r2SCAN (VASP, on a learned potential's structure, mesh: 2) gives the Si atom jump along Si(1+)–O–Si(4+) (across 17, θ(Si–O–Si) = 139°) in Si(111)/SiO2 interface model A a formation energy (reference: atom in c-Si) of 4.79 eV and a net energy change on hopping of -0.276 eV.